Computed values

- amorphous InGaZnO4 of low density (5.24 g/cm³), Ga atom (neighbours O at 1.87, 1.90, 1.92, 1.93 and 1.98 Å; nearest metal Ga at 2.70 Å; 4.94 Å from the defect) at an O vacancy (charge +1; the missing O was bonded to 1 In, 1 Ga and 1 Zn; nearest metals In at 2.3 Å, Zn at 2.6 Å, Zn at 2.8 Å, Ga at 2.9 Å and In at 3.1 Å): LAK on r²SCAN geometries (remark: a learned potential made the glass; it may ionize in a larger cell; this form is never the stable one in HSE06) atomic s spin population ρ_s in the PAW sphere 0.004 electrons, p-electron spin moment of the atom within its PAW sphere 0.003 electrons, d-projected spin population within the atomic PAW sphere 0.001 electrons